[r2SCAN+U] In3NpBr6 [P2_1/c, #14]: net magnetic moment μ = 0.40 Bohr magnetons per atom
[r2SCAN shifted to the HSE06 gap] BeB2C2 [Pmmn]: calculated optical absorption onset relative to E_g = 0.91 eV, energy at which direct absorption first reaches 10 per micrometre = 2.30 eV, direct absorption coefficient at 589 nm = 4.8 per μm, maximum theoretical PV efficiency for a 0.5-micrometer-thick absorber (direct absorption only) = 10.7 %
[r2SCAN+U+rVV10] Rb3Mn2Br7 [I4/mmm, #139]: mean Mn spin magnetic moment including the spin polarization it induces = 5 μB
[r²SCAN] Ba2Rh2In [C2/c, #15]: volume-normalised absorption cross-section of a small spherical particle in water over 400–700 nm = 16 μm²/μm³, volume-normalised absorption cross-section of a small spherical particle in water over 700–1350 nm = 5.4 μm²/μm³
[r²SCAN] Sr4Rh3O10 [I4/mmm, #139]: Rh–O nearest-neighbor distance = 1.95 Å, Sr–O nearest-neighbor distance = 2.44 Å
[r²SCAN] NiCu [I4_1/amd, #141]: absorptive part of the interband relative permittivity at 3 eV = 10, absorptive part of the interband relative permittivity at 5 eV = 4.2
[r2SCAN+rVV10] Cs2Tl2Sb [C2/c, #15], Sb-121 Moessbauer spectrometry: Sb isomer shift δ (vs. InSb) = -0.42 mm/s, signed quadrupole coupling constant (QCC) of Sb = -6.49 mm/s, electric field gradient V_zz at Sb = 14.8 ×10²¹ V/m², EFG asymmetry parameter η at the Sb site = 0.94
[r²SCAN] CoZnGa [Pmmm, #47]: absolute value of eQV_zz/h at the zinc nucleus = 31.8 MHz, highest NQR transition frequency for Zn = 9.00 MHz, electric field gradient V_zz at Ga = 15.5 ×10²¹ V/m², EFG asymmetry parameter η at the Ga site = 0.70, absolute value of eQV_zz/h at the gallium nucleus = 63.9 MHz, highest NQR transition frequency for Ga = 34.5 MHz